When germanium Ge-Ge bond oxidation (aqueous, oxidizer H2SO5, cluster model Ge(GeH3)(OH)2-GeH3) (3 further explicit waters, etchant at 1 mol/L, its parts already together, multistep oxidation) is calculated with B3LYP-D4/C-PCM (remark: this method missed its lab check; ωB97M-V's barriers for Ge and SiGe are far above those from measured etch rates), the Gibbs energy rise at 25 °C (between the two points that set ωB97M-V's barrier) is 85.8 kJ/mol. When an O atom (of a hydroxyl; neighbours In at 2.26 Å (which has 5 O), In at 2.27 Å (6 O), In at 2.37 Å (6 O); H at 0.978 Å; 0.98 Å from the defect) at interstitial H (charge +1; as a hydroxyl; nearest metals In at 2.6 Å, In at 2.7 Å, In at 2.7 Å, In at 2.8 Å and In at 2.9 Å) in amorphous ternary oxide containing indium and zinc in a mole ratio of 1 to 1 (1 eV broadening, energy scale calibrated to ZnO's measured peak) is calculated with LAK with a full core hole on r2SCAN geometries (remark: not checked against measurements; a learned potential made the glass), the peak cross-section of the O K-edge absorption (1st of 2 peaks) is 1.20 Mb and the peak cross-section of the O K-edge absorption (2nd of 2 peaks) is 0.94 Mb.